Calculated properties

formula, case, functional, remark, height of the departing fragment above its starting position at 79.3 fs [angstrom], height of the departing fragment above its starting position at 97.3 fs [angstrom], height of the departing fragment above its starting position at 119.8 fs [angstrom], height of the departing fragment above its starting position at 145.3 fs [angstrom], height of the departing fragment above its starting position at 172.3 fs [angstrom], height of the departing fragment above its starting position at 196.3 fs [angstrom]
amorphous HfO2 with 6.7 OH per nm², "recoil ejection of Hf from the surface, kick along the outward normal to the Hf atom, which has 7 Hf-O bonds to the surface and lies 4.27 Å below the highest atom, 1.19 nm² cell at 0 K, one trajectory after a recoil of 27.55 eV, the departing fragment being the kicked atoms with any ligands that hung on them, less any that have broken away", r2SCAN molecular dynamics, a learned potential made the glass, 3.53, 4.03, 4.51, 5.00, 5.52, 6.01